formula  symmetry  case  functional  remark  H–host binding energy for a single guest atom [eV]  relaxation volume of one H interstitial [Å3]  change in the cell's net magnetic moment due to a single hydrogen interstitial [Bohr magnetons]
hexagonal LaMg2  P63/mmc, hexagonal  H interstitial (H_i)  DFT-r2SCAN  -  0.56  3.1  0.00
cubic NiBe4Al  F-43m, cubic  H interstitial (H_i)  DFT-r2SCAN  -  -1.44  4.3  0.00
tetragonal Lu5Ni2Sn  I4/mcm, tetragonal  H interstitial (H_i)  DFT-r2SCAN  -  1.16  -0.9  0.00
B2 PrMg  -  H interstitial (H_i)  DFT-r2SCAN  4f moments left out  0.65  -2.0  0.00
hexagonal YScNi  P-62m, hexagonal  H interstitial (H_i)  DFT-r2SCAN  -  0.87  1.3  0.00
SrCa2Pd  Cmcm  interstitial H  BEEF-vdW  -  0.67  0.1  0.00
Lu5Pt2Sb  I4/mcm  interstitial H  DFT-r2SCAN  -  1.06  2.5  0.00
monoclinic U2Mo3Ge4  P21/c, monoclinic  H interstitial (H_i)  DFT-r2SCAN  -  0.00  1.8  -0.57
orthorhombic LaY2Cu4  Immm, orthorhombic  H interstitial (H_i)  DFT-r2SCAN  -  0.90  0.2  0.00
MgIrPtSi2  P4/nmm  interstitial H  DFT-PBEsol  -  -0.56  2.5  0.00
YRh2Si2  I4/mmm  interstitial H  DFT-PBEsol  -  -0.34  1.9  0.00
Tb5MgNi2  I4/mcm  interstitial H  DFT-r2SCAN  4f moments left out  1.09  -1.3  0.00